{"formula": "wurtzite-structure BeO with 41.7% of its cation sites occupied by Zn", "case": "stress-free, Be28Zn20O48 SQS supercell, one configuration", "xc": "r2SCAN+rVV10", "effective coordination number of Be": 3.9, "mean bond length of Be [Å]": 1.674, "effective coordination number of Zn": 4.0, "mean bond length of Zn [Å]": 1.935, "effective coordination number of O": 3.3, "mean bond length of O [Å]": 1.730}
{"formula": "anatase polymorph of TiO2 with 1 O-site vacancy and substitution of 1 Ti by Be per 8 formula units", "case": "minimum-energy configuration among those examined, symmetry P1, at zero applied stress", "xc": "r2SCAN+rVV10", "remark": "not checked against measurements", "effective coordination number of Be": 3.9, "largest displacement of Be from its ideal site [Å]": 0.49, "largest displacement of O from its ideal site [Å]": 1.26}
{"formula": "anatase TiO2 with 1 Be for Ti and 1 interstitial Be in 8 formula units", "case": "lowest arrangement found, stress-free, space group P1", "xc": "r2SCAN+rVV10", "remark": "not checked against measurements", "effective coordination number of Be": 3, "largest displacement of O from its ideal site [Å]": 0.56}
{"formula": "MgO/BeO superlattice (rock salt, (110) orientation)", "case": "space group P1, fully relaxed cell, 2/2 cation-plane repeat", "xc": "r2SCAN+rVV10", "remark": "not checked against measurements; the rock-salt cell is probably only metastable", "effective coordination number of Be": 3, "largest displacement of Be from its ideal site [Å]": 1.12, "largest displacement of O from its ideal site [Å]": 0.37}
{"formula": "wurtzite-structure BeO with 33.3% of its cation sites occupied by Zn", "case": "stress-free, Be32Zn16O48 SQS supercell, one configuration", "xc": "r2SCAN+rVV10", "effective coordination number of Be": 3.9, "mean bond length of Be [Å]": 1.670, "effective coordination number of Zn": 4.0, "mean bond length of Zn [Å]": 1.931, "effective coordination number of O": 3.4, "mean bond length of O [Å]": 1.707}